Computed values

Within r²SCAN+U, a (010) slab of VNiO3 (space group No. 2) (terminated by O over Ni) is found to have a sphere-integrated magnetic moment of the topmost nickel atoms of 1.57 Bohr magnetons and a sphere-integrated magnetic moment of the topmost vanadium atoms of 0.65 Bohr magnetons.

Within hybrid DFT (HSE06), a (10-10) slab of AlMnSm3S7 (space group No. 173) (terminated by a half-occupied layer of Mn over 2 S, from the bulk band edges) (remark: 4f levels left out) is found to have an ionization energy of 5.49 eV.

The (100) surface of Zn4P6N12S (space group I-43m) (ending in half a plane of P over 2 Zn, from the bulk band edges) was studied in hybrid DFT (HSE06), where its ionization energy equals 7.27 eV.

Within DFT (r2SCAN), a (001) slab of L10-ordered IrMn (terminated by Ir over Mn) is found to have a work function φ of 5.20 eV.

A (0001) slab of Nb6Mg3O11 (space group No. 164) (terminated by a half-occupied layer of Mg over Mg and 3 O, from the bulk band edges) was studied in hybrid DFT (HSE06), where its EA equals 2.03 eV.

Within hybrid DFT (HSE06), a random solid solution of MgZnTe (Mg content 24.4%) (space group No. 216) is found to have a calculated band gap in the presence of spin-orbit coupling of 2.21 eV and a calculated bandgap bowing coefficient b of 0.49 eV.

Within hybrid DFT (HSE06), a (110) slab of ordered Mg0.5Zn0.5S (space group No. 33) (terminated by ZnS over ZnS, from the bulk band edges) is found to have an ionization energy of 7.24 eV.

Within r²SCAN with HSE06 band edges, a Be dopant on a B site (Be(B)) in Na8CsB21O36 (space group No. 82) (Wyckoff position 2c at (0, 0.5, 0.25)) (remark: further charges may be stable) is found to have an acceptor level (−/0) above E_v of 2.12 eV and an acceptor level (−/0) below E_c of 4.44 eV.

Within DFT (r2SCAN), a missing In atom paired with a Si dopant on an In site (v(In)–Si(In)) in CuAu-I ordered In0.5Ga0.5As (ordered alloy) is found to have an acceptor level (−/0) above E_v of 0.01 eV and a double acceptor level (2−/−) above E_v of 0.33 eV.

Within DFT (r2SCAN), a (111) slab of Al9Ir2 (space group No. 14) (terminated by Al over Al and 2 Al) is found to have an average surface stress (f_xx + f_yy)/2 (positive in tension) of 1.9 N/m.

A Ba-on-Hf antisite defect (Ba(Hf)) in Hf3Ba4O10 (space group No. 139) (4e site (0, 0, 0.14)) was studied in r²SCAN with HSE06 band edges (remark: further charges may be stable), where its transition level (2−/0) above E_v equals 1.81 eV and its transition level (2−/0) below E_c equals 3.38 eV.

Within DFT (r2SCAN), a N dopant on an O site (N(O)) in zincite (ZnO) (remark: the host may rearrange around N_O(+3)) is found to have a transition level (0/3+) above E_v of -0.55 eV.